chalcopyrite CdSnAs2 (I-42d) (+2% uniaxial strain along [110]) was studied in HISS, where its mean atomic volume equals 28 Å^3/atom.